Calculated properties

compound	symmetry	case	theory	remark	result
beta-gallia	C2/m, no. 12	S_{O} defect, O site type: 3 × Ga at mean 1.91 Å, spin polarization 1 μB at q = +1 and 0 μB at q = 0	HSE06 + one-dimensional multiphonon theory	one charge is never the lowest (negative U); the host also self-traps holes; near or past the s-wave limit, so it only shows fast capture; such values missed their lab check badly, and real capture can be far faster	direct multiphonon-emission cross section for valence-band hole capture at room temperature, q = 0 1.6e-14 cm²; direct multiphonon-emission cross section for valence-band hole capture at 150 K, q = 0 2.2e-14 cm²; direct multiphonon-emission cross section for valence-band hole capture at 450 K, q = 0 1.3e-14 cm²; hole capture coefficient C_p at room temperature by direct multiphonon capture, initial charge state 0 9.5e-08 cm³/s; local Arrhenius activation energy of the cross-section for capturing a hole at charge 0, near 300 K -0.01 eV
HfSiO4	I41/amd	P on Si's site next to a vacancy of Si, charge -3, atom: P with 4 O at 1.53 to 1.54 Å, part of the defect	r2SCAN meta-GGA	-	P Bader charge q (ground state) 3.75 e